At the ωB97M-V//ωB97X-D3(BJ) level, the gas-phase dissociation BMe2(Me-amd)⁺ → BMe(Me-amd) + CH3⁺ (Me-amd: N,N'-dimethylacetamidinato) (remark: not checked against measurements) shows a dissociation energy D_0 of 5.50 eV.